First-principles data

Crystal, Space group, System, Functional, Remark, Result
"gas-phase dissociative ionization e⁻ + 1,2,4,5-C6H2F4 → C6H2F3 (SMILES Fc1[c]cc(F)c(F)c1) + F⁺ + 2 e⁻", -, "parent molecule: 1,2,4,5-tetrafluorobenzene", CCSD(T)//ωB97X-D3(BJ), -, reaction threshold energy from thermochemistry at 0 K 22.63 eV
wurtzite AlN, P63mc, "Al-site Ca adjacent to Al-site Ca (Ca_Al–Ca_Al), charge 0, spin 1, about C1 symmetry, nucleus: Al with 4 N at 1.85 to 1.95 Å, 4.93 Å from the atom with the most spin", PBEsol on HSE06 geometries, -, ²⁷Al nuclear quadrupole coupling constant (NQCC) 8.26 MHz; site spin magnetisation (Voronoi-cell integration) 0.002 electrons
regular Al-O bond near the interface of Al2O3 on GaN(0001), -, "1.1 Å into the amorphous Al2O3 from interface 2, the N face, (000-1), of GaN against Al2O3, total charge 0, reaction: Al-O + H2 → Al-H + H-O", RPBE, one path at one site in one model; not checked against measurements, Ea (forward) 1.81 eV; reverse activation energy 0.28 eV; total-energy change from initial to final state 1.53 eV
beta-Ga2O3, C2/m, "O-site C adjacent to Ga-site Ge (C_O–Ge_Ga), charge 0, spin 1/2, on the Ga site with 4 O at a mean 1.84 Å and the O site with 3 Ga at a mean 1.87 Å, about C1 symmetry, nucleus: O with 1 Ge at 1.81 Å and 3 Ga at 2.03 to 2.22 Å, 2.96 Å from the atom with the most spin", HSE, -, isotropic part of the ¹⁷O hyperfine tensor -6.50 MHz; ¹⁷O anisotropic HFCC A_aniso (A∥ = A_iso + 2A_aniso) -1.94 MHz; nuclear quadrupole coupling constant of ¹⁷O -4.48 MHz; quadrupolar asymmetry parameter ηQ 0.23; site spin magnetisation (Voronoi-cell integration) 0.010 electrons; integrated s spin density inside the atomic PAW sphere 0.001 electrons
α-cristobalite SiO2(101) slab with 4.9 single Si–OH groups per square nanometer of surface, -, "reaction O-BCl2* + H2O2 → O-BCl(OOH)* + HCl (co-reactant's ligand exchange; following O-H* + BCl3 → O-BCl2* + HCl; the grafted B is bonded to one O of the surface), 1.63 nm² supercell", transition-state theory on HSE06-D3(BJ)//r²SCAN+rVV10 with a ωB97M-V cluster correction, r2SCAN+rVV10 missed its lab check on barriers, log_10 k(300 °C) for barrier crossing by the adsorbed reactant (k in s⁻¹) 9.1; log_10 k(400 °C) for barrier crossing by the adsorbed reactant (k in s⁻¹) 9.6
P21/c monoclinic phase of Hf0.5Zr0.5O2 with Y dopants on 3.12% of cation sites and P co-dopants on 3.12%, -, "fully relaxed Hf15Zr15YPO64 supercell, one special quasi-random structure", HSE06 on r²SCAN+rVV10 geometries, not checked against measurements, "shift of the highest occupied level from its position in the polar Pca2_1 phase, using anion alignment 0.00 eV; ΔEC relative to the polar Pca21 phase (aligned at the anions) -0.11 eV"
"Si(100)-(2×1) slab fully Cl-capped at the dimers, one Cl per dimer atom", -, "etch step (*Si)2(*SiCl)SiCl + Cl(g) → (*Si)2SiCl2 + *SiCl• (Cl• breaking the Si-Si dimer bond; biaxially strained by -2%), 1.14 nm² surface cell", r²SCAN+rVV10, this method missed its lab check on barriers; a barrierless path may exist; semilocal DFT tends to lower or remove radicals' barriers; the saddle may be that of another motion; without the halogen atom's spin-orbit coupling, transition state energy with respect to the separated reactants -0.25 eV
the reaction Al(CH3)2Cl* → Al(CH3)Cl* + CH3* on Al-terminated γ-TiAl(110) precovered with 7.3 Br per nm², -, 1.37 nm² cell, RPBE//rev-vdW-DF2, "the layer has a lower arrangement that the search missed; the barrier may be too high, as the path starts above the reactants' lowest state; the surface itself rearranges; may include a further rebuilding of the surface; it binds differently on the clean surface", "change in transition-state energy from the clean surface, with both energies relative to the gas 1.59 eV"
the reaction Al(CH2CHCH2)* → Al* + CH2CHCH2* on Al-terminated Ni2Al3(10-11), -, -, r²SCAN+rVV10//rev-vdW-DF2, the same calculation in rev-vdW-DF2 missed its lab check, activation energy from the adsorbed reactant 0.82 eV
monoclinic HfO2, P21/c, "Mg on Hf's site next to a vacancy of O, on the O site with 4 Hf neighbours at a mean 2.20 Å, net spin 1 μB at charge -1 and 0 μB at charge -2, in a metastable form at charge -1", DD-r²SCAN, -, "ΔQ (-1/-2) 2.87 amu^½ Å; max. atomic displacement, -1/-2 0.11 Å"
wurtzite GaN, P63mc, "vacancy of Ga next to interstitial F, net spin 0 μB at charge -2 and 1 μB at charge -3", DD-r²SCAN, a lower electronic state was found; one charge is never the lowest (negative U); such values missed their lab check, "E_rel (q = -2, from the q = -3 geometry) 2.34 eV"
Ni3Si, Pm-3m, Si-site La (La_Si), r²SCAN, not checked against measurements, dissolution energy of La with elemental bulk La and Si as reference states 3.46 eV
perovskite-type SrZrO3 co-doped on the Sr sublattice with 1 La and 1 Li per 8 formula units, -, "most stable configuration found, fully relaxed, Pm symmetry, pseudocubic a ≤ b ≤ c, clamped single-domain values at 0 K", GGA-PBEsol, "the same calculation in r2SCAN+rVV10 missed its lab check; the cell is polar, so this may be a frozen ferroelectric's response", avg. static dielectric constant κ 36.0; static dielectric constant ε0 in the a direction 42.1; total (electronic + ionic) dielectric constant along b 33.9; static permittivity εc 31.9
amorphous In-Ga-Zn oxide (In:Ga:Zn = 2:1:3), -, "O atom (of a hydroxyl; neighbours In at 2.16 Å (which has 6 O), Zn at 2.21 Å (5 O), In at 2.27 Å (6 O); H at 0.993 Å; 0.99 Å from the defect) at interstitial H (charge -1; as a hydroxyl; nearest metals Zn at 2.4 Å, Ga at 2.4 Å, In at 2.6 Å, In at 2.8 Å and Zn at 3.0 Å)", r²SCAN ΔSCF, "a learned potential made the glass; metals trap two of the electrons, and in HSE06 such forms are almost never as stable as charge +1; without the cell's charged background, about 0.2 eV higher per unit of positive charge", O 1s core-level binding energy shift relative to the O average in the defect-free film 0.99 eV
GaAl7N8, Cm, "Ag on Al's site, an ordered alloy, on the 2a site with 4 N neighbours at a mean 1.90 Å", HSE, -, "d_min(Ag–N), q = +1 2.12 Å; Ag dopant offset from the lattice site at q = +1 0.01 Å; d_min(Ag–N), q = 0 2.12 Å; Ag dopant offset from the lattice site at q = 0 0.05 Å; d_min(Ag–N), q = -1 2.15 Å; Ag dopant offset from the lattice site at q = -1 0.02 Å"
O in-diffusion at Si-terminated tetragonal WSi2(112), -, "adsorbed oxygen at 4.8 atoms per nm² (4 per cell), only the most loosely bound atom leaving the adlayer, from its most favorable surface site to its most favorable site at most 2.15 Å below the surface", r²SCAN+rVV10 on rescaled rev-vdW-DF2 geometries, "not checked against measurements; a lower route may have been missed; the saddle leads to a state with another adatom moved; not the effective barrier, as the route passes a lower minimum that would trap the atom", "energy of the saddle point relative to the starting site, without zero-point energy 2.89 eV"
insertion reaction AlH(CH3)2 + SiHCl → AlH(SiHClCH3)(CH3) in the gas phase, -, -, ωB97X-D3(BJ), an atom bridges the metal and another atom in the product, partial charge on the product's aluminum atom (Hirshfeld scheme) 0.35 e; partial charge on the product's silicon atom (Hirshfeld scheme) 0.20 e
O interstitial near the amorphous HfO2/amorphous InGa3Zn2O8 interface, -, "charge-dependent bonding (0: 2 Hf + 1 O, -2: 5 Hf), 4.1 Å within a-HfO2 from interface 2", HSE, one site in one model; its depth differs with its charge, "net spin polarization N↑ − N↓ in charge state -2 0.00 μ_B; length of the shortest bond formed by the O atom, with Hf, charge state -2 2.119 Å; net atomic charge on the O atom from IAO population analysis, charge state -2 -0.79 e"
TiN, Fm-3m, "ordered substitutional alloy with Cr occupying 1/8 of the Ti sites, neutral Ti7CrN8 cell of symmetry Fm-3m, in tension along [100], other stresses relaxed", r²SCAN, the structure may change to another form before the highest stress; the magnetic moment jumps along the path, "μ_tot (per 16-atom cell, 22.5% tensile strain) 2.22 μ_B; μ_tot (per 16-atom cell, 25% tensile strain) 2.25 μ_B"
the reaction CH3CH(CH3)OH* → CH3CH(CH3)O* + H* on Rh(111) precovered with 6.0 Cl per nm², -, 1.01 nm² cell, RPBE//rev-vdW-DF2, "the reactant is unbound in this method, so this means little", activation energy from the adsorbed reactant 1.29 eV
"In-Ga-Zn oxide (amorphous, 1:3:2 metal atomic ratio)", -, "O atom (bonded to 2 In and 1 Ga; to 2 In and 2 Ga without the defect; 3.89 Å from the defect) at an O vacancy holding one H (charge -1; as H on metal; the missing O was bonded to 2 Ga and 1 Zn; nearest metals Ga at 1.5 Å, Ga at 1.6 Å, Zn at 2.0 Å, Ga at 3.5 Å and Zn at 3.5 Å)", LAK on r²SCAN geometries, "such values missed their lab check; a learned potential made the glass; metals trap two of the electrons, and in HSE06 such forms are almost never as stable as charge +1; the sign means little, as η is near 1", C_Q(¹⁷O) -3.36 MHz
wurtzite CdS, -, S-site Bi (Bi_S), r²SCAN+rVV10 with HSE06 band edges, "spin-orbit coupling matters here, and is left out; this method missed its lab check", transition level ε(0/+1) measured from the VBM 0.94 eV; transition level ε(0/+1) measured down from the CBM 1.29 eV; transition level ε(-1/0) measured from the VBM 1.46 eV; transition level ε(-1/0) measured down from the CBM 0.77 eV
ZrSiO4, I41/amd, "Al on Si's site next to P on Si's site, charge +1, spin 1/2, about Cs symmetry, nucleus: O with 1 Al at 1.81 Å and 2 Zr at 2.23 to 2.34 Å, with the most spin", PBEsol on HSE06 geometries, -, isotropic part of the ¹⁷O hyperfine tensor -18.4 MHz; ¹⁷O anisotropic HFCC A_aniso (A∥ = A_iso + 2A_aniso) -71.8 MHz; nuclear quadrupole coupling constant of ¹⁷O -7.03 MHz; site spin magnetisation (Voronoi-cell integration) 0.495 electrons
Al(EtCp)(N(CH₃)₂)2* on Al/Ru-terminated RuAl(110), -, -, rev-vdW-DF2, "an adsorbate's ring lies on the surface, and has nearly left its metal", "shortest interfacial Al–Ru bond, adsorbate Al to surface Ru 2.61 Å; shortest adsorbate-surface Al-Al bond length 2.63 Å; shortest interfacial C–Ru bond, adsorbate C to surface Ru 2.21 Å; shortest interfacial N–Ru bond, adsorbate N to surface Ru 2.28 Å; longest C–C bond in the adsorbed species 1.53 Å; Al-C bond length of the adsorbed species 2.05 Å"